DFT-r2SCAN run on Zn3SeTe2 (Pmm2) finished: V/N = 26.5 Å³/atom
DFT-PBEsol run on hexagonal As1 Rb1 Zn1 (P63/mmc) finished: V/N = 27.7 Å³/atom
r²SCAN+rVV10 run on triclinic F4 Mo1 N2 (P-1) finished: V/N = 15.7 Å³/atom
SG4 run on tetragonal N1 Zr2 (P42/mnm) finished: V/N = 15.7 Å³/atom